Computed values

Q: What does r²SCAN give for a (100)-oriented LuNi2B2C surface [I4/mmm, #139] (3.4 Å thick layer)?
A: The work function is 4.61 eV.

Q: What does PBE+D3(BJ) give for a (100)-oriented Ga2InAsSb2 surface [I-4m2, #119] (11.0 Å thick layer)?
A: The work function is 4.39 eV.

Q: What does PBE+D3 give for a (11-20)-oriented TlAuP2 surface [R3m, #160] (4.0 Å thick layer)?
A: The work function is 5.01 eV.

Task: estimate the r²SCAN result for a two-dimensional crystal of NbMoSe4 [Pmmn, #59] (thickness of 4 layers).
Answer: work function 5.69 eV

Task: estimate the r²SCAN result for a (110)-oriented Na2CdSi surface [F-43m, #216] (4.9 Å thick layer) (remark: doubtful).
Answer: work function 2.35 eV

Task: estimate the GGA-PBEsol result for a (100)-oriented Hf2Ag surface [I4/mmm, #139] (6.4 Å thick layer).
Answer: work function 3.22 eV

Task: estimate the rev-vdW-DF2 result for a two-dimensional crystal of MoSn2S6 [C2/m, #12] (thickness of 2 layers) (remark: doubtful: the cells may differ in a second way, such as a distortion that only some of them made, so their differences needn't come from the stated change).
Answer: work function 5.89 eV

Q: What does r²SCAN give for a (100)-oriented FeB-type HfSi surface [Pnma, #62] (17.1 Å thick layer)?
A: The work function is 2.67 eV.